Calculated properties

At the r2SCAN+rVV10 shifted to the HSE06 gap level, Rb$_{3}$AlAs$_{2}$ [Ibam, no. 72] shows a calculated absorption onset energy minus bandgap of 0.50 eV, a direct absorption edge (α = 10 μm⁻¹) of 2.19 eV, an α$_{dir}$(589 nm) of 9.2 per μm and a theoretical maximum power conversion efficiency of a 0.5 μm thick solar cell from direct absorption of 18.9 %.

According to r2SCAN+rVV10 shifted to the HSE06 gap, K$_{3}$La$_{2}$HoTe$_{6}$ [C2/m, no. 12] (remark: 4f levels left out) has a calculated absorption onset energy minus bandgap of 0.66 eV, a direct absorption edge (α = 10 μm⁻¹) of 2.90 eV, an α$_{dir}$(589 nm) of 0.00 per μm and a theoretical maximum power conversion efficiency of a 0.5 μm thick solar cell from direct absorption of 5.8 %.